DFT results

| compound | functional | remark | result |
|---|---|---|---|
| Ag19Ge24S20Se37 glass | r2SCAN with HSE06's shift | a learned potential made the glass | refractive index at 1550 nm 2.750 |
| Si0.82Al0.1Y0.08O1.91 glass | DFT (r2SCAN) | a learned potential made the glass | static dielectric constant 4.86 |
| Si0.89La0.11OxNy glass (N/(N+O) = 0.87) | r2SCAN with HSE06's shift | a learned potential made the glass | refractive index at 633 nm 2.045 |
| Ge36Se48Si16 glass | a learned potential | - | density 4.073 g/cm³; number density 35.78 atoms/nm³; mean coordination 3.038 |
| Al2O3/SiO2-doped TeO2 glass (11.7 mol% Al2O3 and 11.2 mol% SiO2) | DFT (r2SCAN) | a learned potential made the glass | static dielectric constant 14.7 |
| P2O5/BaO/Na2O-doped SiO2 glass (12.1 mol% P2O5, 6.9 mol% BaO and 2.9 mol% Na2O) | DFT (r2SCAN) | a learned potential made the glass | static dielectric constant 4.66 |
| As8Ge34Te58 glass | r2SCAN+rVV10 | a learned potential made the glass | density 5.354 g/cm³; Young's modulus 21.3 GPa; mean coordination 2.76; mean bond length 2.671 Å; formation energy 0.0674 eV/atom |
| SiO2-Ta2O5-HfO2 glass (27.2 mol% HfO2 and 18.3 mol% Ta2O5, balance SiO2) | DFT (r2SCAN) | a learned potential made the glass | static dielectric constant 9.05 |
| amorphous Si37Y34Hf29 oxide | r2SCAN+rVV10 | a learned potential made the glass | density 5.357 g/cm³; Young's modulus 92.2 GPa; mean coordination of the cations 5.41; mean bond length 2.054 Å; formation energy -3.48 eV/atom |
| SnO2-HfO2-Ga2O3 glass (31.5 mol% HfO2 and 12.4 mol% Ga2O3, balance SnO2) | r2SCAN+rVV10 | a learned potential made the glass | density 7.191 g/cm³; Young's modulus 139 GPa; mean coordination of the cations 5.85; mean bond length 2.057 Å; formation energy -2.36 eV/atom |
| Sn0.54In0.37Zn0.09O1.725 glass | DFT (r2SCAN) | a learned potential made the glass | static dielectric constant 16.4 |
| SiO2-B2O3-Na2O-TiO2 glass (18.3 mol% TiO2, 12.8 mol% B2O3 and 9.1 mol% Na2O, balance SiO2) | r2SCAN+rVV10 | a learned potential made the glass | density 2.477 g/cm³; Young's modulus 57.9 GPa; mean coordination of the cations 4.27; mean bond length 1.803 Å; formation energy -2.87 eV/atom |
| Zn0.77W0.14Ga0.09O1.325 glass | DFT (r2SCAN) | a learned potential made the glass | static dielectric constant 14.8 |
| B2O3/Li2O-doped SiO2 glass (9.2 mol% B2O3 and 6.4 mol% Li2O) | r2SCAN+rVV10 | a learned potential made the glass | density 2.226 g/cm³; Young's modulus 61.5 GPa; mean coordination of the cations 3.82; mean bond length 1.629 Å; formation energy -2.88 eV/atom |
| amorphous As43Si26Te31 | DFT (r2SCAN) | a learned potential made the glass | static dielectric constant 12.9 |
| amorphous Sb13As6Se61S20 | DFT (r2SCAN) | a learned potential made the glass | static dielectric constant 12.0 |
| Si0.8Ca0.2OxNy glass (N/(N+O) = 0.52) | r2SCAN+rVV10 | a learned potential made the glass | density 2.842 g/cm³; Young's modulus 139 GPa; mean coordination of the cations 4.43; mean bond length 1.913 Å; formation energy -2.01 eV/atom |
| SiOxNy glass (N/(N+O) = 0.69) | r2SCAN with HSE06's shift | a learned potential made the glass | computed Tauc gap 4.95 eV; refractive index at 633 nm 1.865 |
| amorphous Si64B30Ge6 oxide | DFT (r2SCAN) | a learned potential made the glass | static dielectric constant 3.67 |
| Ge35Sb26Se39 glass | r2SCAN with HSE06's shift | a learned potential made the glass | refractive index at 1550 nm 4.212 |
| amorphous Al62Sr33Si5 oxide | DFT (r2SCAN) | a learned potential made the glass | static dielectric constant 10.1 |
| Al0.5Si0.5OxNy glass (N/(N+O) = 0.45) | r2SCAN+rVV10 | a learned potential made the glass | density 2.943 g/cm³; Young's modulus 173 GPa; mean coordination of the cations 4.13; mean bond length 1.770 Å; formation energy -2.16 eV/atom |
| Si0.66Al0.17Y0.17OxNy glass (N/(N+O) = 0.22) | r2SCAN+rVV10 | a learned potential made the glass | density 3.160 g/cm³; Young's modulus 121 GPa; mean coordination of the cations 4.45; mean bond length 1.857 Å; formation energy -2.68 eV/atom |
| Al0.7Ba0.3OxNy glass (N/(N+O) = 0.3) | r2SCAN+rVV10 | a learned potential made the glass | density 4.002 g/cm³; Young's modulus 93.9 GPa; mean coordination of the cations 4.89; mean bond length 2.248 Å; formation energy -2.59 eV/atom |